At the transition-state theory on r2SCAN+rVV10 level, the reaction O-H* + MoCl5 → O-MoCl4* + HCl at a full inhibitor layer of CF3COOH (bound by CF3COOH + OH* → C2O2F3* + H2O; 3.4 per nm²), less one molecule per cell, on OH-terminated amorphous SiO2 (4.1 OH nm⁻²) (lateral cell area 1.45 nm², under 10 Pa of gas) (remark: not checked against measurements; one patch of a glass that a learned potential made; the slab has a lower form; with estimated vibrations) shows a log10 of the net rate per site in s⁻¹ at 250 °C, ignoring competing reactions of -3.9, a log10 of the net rate per site in s⁻¹ at 400 °C, ignoring competing reactions of -3.2 and a log10 of the net rate per site in s⁻¹ at 550 °C, ignoring competing reactions of -2.8.
According to transition-state theory on optB88-vdW//r2SCAN+rVV10, the reaction Mo(C6H6)2 → Mo(C6H6)* + C6H6 at a full inhibitor layer of acetylacetone (enol) (bound by Hacac + OH* → C5H7O2* + H2O; 3.6 per nm²), less one molecule per cell, on OH-terminated amorphous Al2O3 (7.2 OH nm⁻²) (lateral cell area 1.11 nm², under 10 Pa of gas) (remark: not checked against measurements; a lower path may exist; a structure isn't fully relaxed; from a constrained structure, not a true saddle; one patch of a glass that a learned potential made; the constraint may raise the top; the slab has a lower form; the true top may be higher; with estimated vibrations) has a log10 of the net rate per site in s⁻¹ at 150 °C, ignoring competing reactions of -18.0, a log10 of the net rate per site in s⁻¹ at 250 °C, ignoring competing reactions of -14.4 and a log10 of the net rate per site in s⁻¹ at 350 °C, ignoring competing reactions of -11.9.
At the transition-state theory on optB88-vdW//r2SCAN+rVV10 level, the reaction O-H* + Ru(tmm)(CO)3 → O-Ru(CO)3(tmm·H)* (Ru(tmm)(CO)3 = tricarbonyl(trimethylenemethane)ruthenium) at a full inhibitor layer of bis(dimethylamino)dimethylsilane (bound by SiMe2(NMe2)2 + H* → SiC4H12N* + C2H7N; 2.3 per nm²) on hydroxylated monoclinic ZrO2(-111) facet bearing 4.5 bridging OH groups per square nanometer (lateral cell area 1.33 nm², under 10 Pa of gas) (remark: not checked against measurements; from a constrained structure, not a true saddle; other bonds change too; the final products' energy is unknown; the reference layer relaxed to a lower form; with estimated vibrations) shows a log10 of the net rate per site in s⁻¹ at 150 °C, ignoring competing reactions of -49.8, a log10 of the net rate per site in s⁻¹ at 250 °C, ignoring competing reactions of -40.4 and a log10 of the net rate per site in s⁻¹ at 350 °C, ignoring competing reactions of -34.0.
At the transition-state theory on optB88-vdW//r2SCAN+rVV10 level, the reaction [C2H5O]* + HfI4 → I* + [C2H5O]HfI3 at a full inhibitor layer of ethanol (bound by EtOH → C2H5O* + ½ H2; 6.7 per nm²), less one molecule per cell, on bare W(110) slab (lateral cell area 1.48 nm², under 10 Pa of gas) (remark: not checked against measurements; a lower path may exist; from a constrained structure, not a true saddle; the reference layer relaxed to a lower form; the separated products may be too high; the top may be a constrained point on the way into the layer; with estimated vibrations) shows a log10 of the net rate per site in s⁻¹ at 150 °C, ignoring competing reactions of -19.9, a log10 of the net rate per site in s⁻¹ at 250 °C, ignoring competing reactions of -16.4 and a log10 of the net rate per site in s⁻¹ at 350 °C, ignoring competing reactions of -13.9.
At the transition-state theory on r2SCAN+rVV10 level, the reaction Hf(NMe2)4 → C8H23HfN4* + H* (by C-H scission; Hf(NMe2)4 = tetrakis(dimethylamido)hafnium) at a full inhibitor layer of aniline (bound by aniline → C6H6N* + ½ H2; 2.0 per nm²), less one molecule per cell, on bare Co(0001) slab (lateral cell area 1.47 nm², under 10 Pa of gas) (remark: not checked against measurements; assumes that the H is carried off; no path to this product was searched; with estimated vibrations) shows a log10 of the net rate per site in s⁻¹ at 150 °C, ignoring competing reactions of 0.7, a log10 of the net rate per site in s⁻¹ at 250 °C, ignoring competing reactions of -0.5 and a log10 of the net rate per site in s⁻¹ at 350 °C, ignoring competing reactions of -1.2.
At the transition-state theory on r2SCAN+rVV10 level, the reaction CF3C2H4SH → C3H4F3S* + H* (by S-H scission, with the H going to the surface's N) on pristine (100) surface of TiN (lateral cell area 1.16 nm², under 10 Pa of gas) (remark: this method missed its lab check on sticking probabilities; the product can fall back, so it assumes a further step that takes 1 s; with estimated vibrations) shows a log10 of the net rate per site in s⁻¹ at 150 °C, ignoring competing reactions of -0.1, a log10 of the net rate per site in s⁻¹ at 250 °C, ignoring competing reactions of -2.8, a log10 of the net rate per site in s⁻¹ at 350 °C, ignoring competing reactions of -4.6 and a log10 of the net rate per site in s⁻¹ at 450 °C, ignoring competing reactions of -5.9.
At the transition-state theory on optB88-vdW//r2SCAN+rVV10 level, the reaction Hf(NMe2)4 → HfC8H24N4(H)* (in which the surface's O-H bond parts, with what it took from the surface in brackets; Hf(NMe2)4 = tetrakis(dimethylamido)hafnium) at a full inhibitor layer of trimethoxy(phenyl)silane (bound by SiPh(OMe)3 + H* → SiC8H11O2* + CH4O; 2.5 per nm²) on OH-terminated amorphous HfO2 (6.7 OH nm⁻²) (lateral cell area 1.19 nm², under 10 Pa of gas) (remark: not checked against measurements; a product has no bond to the surface, and might desorb; a surface atom is drawn up, over an unknown barrier; an unconfirmed saddle; one patch of a glass that a learned potential made; the product can fall back, so it assumes a further step that takes 1 s; with estimated vibrations) shows a log10 of the net rate per site in s⁻¹ at 150 °C, ignoring competing reactions of -28.1, a log10 of the net rate per site in s⁻¹ at 250 °C, ignoring competing reactions of -26.7 and a log10 of the net rate per site in s⁻¹ at 350 °C, ignoring competing reactions of -25.7.
At the transition-state theory on optB88-vdW//r2SCAN+rVV10 level, the reaction Si-H* + Si2H6 → Si-SiH2(SiH3)* + H2 on (2×1)-reconstructed Si0.5Ge0.5(100) with each dimer atom capped by one H (lateral cell area 1.22 nm², under 10 Pa of gas) (remark: r2SCAN+rVV10 missed its lab check on sticking probabilities; one random arrangement of the alloy; other bonds change too; with estimated vibrations) shows a log10 of the net rate per site in s⁻¹ at 150 °C, ignoring competing reactions of -18.4, a log10 of the net rate per site in s⁻¹ at 250 °C, ignoring competing reactions of -14.7, a log10 of the net rate per site in s⁻¹ at 350 °C, ignoring competing reactions of -12.1 and a log10 of the net rate per site in s⁻¹ at 450 °C, ignoring competing reactions of -10.3.